Simulation summary

formula  space group  system  functional  remark  distance from the Er atom to its nearest neighbour, N (charge +1) [Å]  displacement of the Er atom from the lattice site (charge +1) [Å]  distance from the Er atom to its nearest neighbour, N (charge 0) [Å]  displacement of the Er atom from the lattice site (charge 0) [Å]
YAl3N4  Cm  Er incorporated on the Al sublattice, ordered alloy, Wyckoff position 2a, coordinated by 4 N at an average distance of 1.96 Å  DD-RSH-CAM  this charge state isn't settled  2.19  0.06  2.21  0.09